Calculated properties

## GaNiSc4 (space group C2/c)
r2SCAN meta-GGA results
volume: 20.6 Å³/atom

## La2PdAg2 (space group Amm2)
r2SCAN meta-GGA results
volume: 25.3 Å³/atom

## Ni5SnY12 (space group Immm)
r2SCAN meta-GGA results
volume: 24.9 Å³/atom

## Cr2Rb2Te6U (space group C2/m)
r2SCAN+rVV10 results
volume: 34.8 Å³/atom

## ClH3O4S (space group Pnma)
r2SCAN+rVV10 results
volume: 12.1 Å³/atom

## AgSe4SiSn (space group I-4)
r2SCAN+rVV10 results
volume: 28.3 Å³/atom

## Cl6NaRuTl2 (space group Fm-3m)
r2SCAN+rVV10 results
volume: 24.9 Å³/atom

## Br2Cl3Pu (space group Cm)
r2SCAN+rVV10 results
volume: 30.6 Å³/atom

## Cu2La8Rh (space group C2/m)
r2SCAN meta-GGA results
volume: 29.6 Å³/atom

## La6Ge2Sb3Te (space group C2/m)
r2SCAN+rVV10 results
volume: 33.2 Å³/atom

## RaAgO2 (space group P4/mmm)
r2SCAN meta-GGA results
volume: 17.9 Å³/atom

## Ru6TaV3 (space group P21/m)
r2SCAN meta-GGA results
volume: 13.9 Å³/atom

## Ni2PdPt (space group P4/mmm)
r2SCAN meta-GGA results
volume: 13.0 Å³/atom

## Ti3Fe4As4 (space group Pm)
r2SCAN meta-GGA results
volume: 15.2 Å³/atom

## HNbSeTe (space group R3m)
r2SCAN+rVV10 results
volume: 18.7 Å³/atom

## CuPdPtSc (space group I-4m2)
r2SCAN meta-GGA results
volume: 15.2 Å³/atom

## Cu3Mg2Y2 (space group C2/m)
r2SCAN meta-GGA results
volume: 20.3 Å³/atom

## HfSc2Zn5 (space group I4/mmm)
r2SCAN meta-GGA results
volume: 16.9 Å³/atom

## In11Mg9Ni4 (space group Cmmm)
r2SCAN meta-GGA results
volume: 19.8 Å³/atom

## BaCuO7Po2 (space group Ama2)
r2SCAN meta-GGA results
volume: 15.1 Å³/atom

## AgSiTm (space group P-62m)
r2SCAN meta-GGA results
volume: 19.2 Å³/atom

## Al3MgZr5 (space group P63/mcm)
r2SCAN meta-GGA results
volume: 20.2 Å³/atom

## Ba(NH2)2 (space group I41/amd)
r2SCAN meta-GGA results
volume: 14.5 Å³/atom

## Au3GaSi (space group Cmcm)
r2SCAN meta-GGA results
volume: 24.6 Å³/atom

## K2VCl4 (space group I4/mmm)
r2SCAN+U+rVV10 results
volume: 26.5 Å³/atom

## As2Au2BaCa (space group P-3m1)
r2SCAN meta-GGA results
volume: 24.8 Å³/atom

## F4MnO2 (space group P-1)
r2SCAN+rVV10 results
volume: 12.6 Å³/atom

## Fe3O24P6V (space group R3)
r2SCAN+U results
volume: 13.0 Å³/atom

## F3NOs (space group Cmcm)
r2SCAN+rVV10 results
volume: 11.7 Å³/atom

## Fr2HgSe2 (space group Pbam)
r2SCAN+rVV10 results
volume: 41.9 Å³/atom

## Sc3Ir2CuAl3 (space group P-62m)
r2SCAN meta-GGA results
volume: 16.7 Å³/atom

## LaPtSn2 (space group P21/m)
r2SCAN meta-GGA results
volume: 25.3 Å³/atom